DFT results

1. Mn2Pt3Au3 (Pmmm): PBEsol lowest zone-center optical phonon frequency (negative if imaginary) 72.43 1/cm
2. Sc2H2ClBr3 (P3m1, No. 156): PET-MAD-S 1.6+D3(BJ) (machine-learned potential) lowest zone-center optical phonon frequency (negative if imaginary) 23.65 1/cm